| compound | symmetry | theory | remark | bulk over shear modulus | longitudinal sound speed [km/s] | transverse sound speed [km/s] | mean sound speed [km/s] | Debye temperature [K] | minimum lattice thermal conductivity [W/(m K)] |
|---|---|---|---|---|---|---|---|---|---|
| Pb₂InP₃O₁₁ | P2₁/c, No. 14 | DFT-r2SCAN | - | 1.79 | 4.21 | 2.39 | 2.65 | 331 | 0.88 |
| ZnAgPd₃ | C2/m, No. 12 | DFT-r2SCAN | metallic, and in good metals electrons carry most of the heat | 3.58 | 4.37 | 1.97 | 2.22 | 268 | 0.76 |
| ordered Ta₀.₅Nb₀.₅Ru | P4/mmm, No. 123 | DFT-r2SCAN | metallic, and in good metals electrons carry most of the heat | 2.78 | 5.43 | 2.68 | 3.00 | 356 | 0.95 |
| ordered ZnSe₀.₇₅S₀.₂₅ | P4̄3m, No. 215 | DFT-r2SCAN | - | 2.17 | 4.67 | 2.50 | 2.79 | 297 | 0.69 |
| Zn₄PtPdLa₂ | Amm2, No. 38 | DFT-r2SCAN | metallic, and in good metals electrons carry most of the heat | 3.73 | 3.49 | 1.55 | 1.75 | 192 | 0.50 |
| RhBaTeO₆ | P312, No. 149 | DFT-r2SCAN | - | 2.51 | 5.19 | 2.65 | 2.97 | 355 | 0.95 |
| NbRhGa | P63/mmc | DFT-r2SCAN | metallic, and in good metals electrons carry most of the heat | 2.84 | 5.55 | 2.72 | 3.05 | 368 | 1.0 |
| AlCu₆Hf | Pmm2, No. 25 | DFT-r2SCAN | metallic, and in good metals electrons carry most of the heat | 5.02 | 4.52 | 1.79 | 2.03 | 257 | 0.82 |
| La5NbN6 | C2/m | DFT-r2SCAN | metallic, and in good metals electrons carry most of the heat | 1.89 | 5.83 | 3.25 | 3.62 | 423 | 1.1 |
| RhPt3Cu2 | P4/mmm | DFT-r2SCAN | metallic, and in good metals electrons carry most of the heat | 2.69 | 4.57 | 2.28 | 2.56 | 317 | 0.88 |
| GeSe | Pmmn, No. 59 | DFT-r2SCAN | - | 1.33 | 3.16 | 1.94 | 2.14 | 222 | 0.47 |
| Pd6AlBi | P4/mmm | DFT-r2SCAN | metallic, and in good metals electrons carry most of the heat | 2.99 | 4.50 | 2.16 | 2.43 | 288 | 0.78 |